Task: estimate the r2SCAN+rVV10 result for the clean Ag(111) surface after uptake of 10.4 I atoms/nm² (surface unit cell of 0.86 nm²) (remark: a rebuilt layer, which a real surface needn't reach; from a provisional projection).
Answer: mean I-Ag ICOHP for added iodine bonded to 4 Ag -0.67 eV and ICOBI bond index of the I–Ag bonds, averaged over added I with Ag coordination number 4 0.12